Computed values

Ba4SrCdO6 in Pmmm, no. 47 was studied in PBE+D3 (remark: doubtful), where its hole mass (harmonic mean over directions) equals 0.942 m_e.